* GeOSe (P2₁/c, no. 14): HSE clamped-ion dielectric permittivity ε(∞) 4.45, n 2.11, birefringence 0.603, below-bandgap Fresnel reflectance 0.127, electronic contribution to the polarizability 8.32 Å³ per formula unit
* CuBS₂ (P2₁, no. 4): r²SCAN powder d_eff 55.5 pm/V, maximum SHG coefficient d for parallel pump and harmonic polarizations 81.0 pm/V, nonlinear optical Miller delta δ_M 0.149 pm/V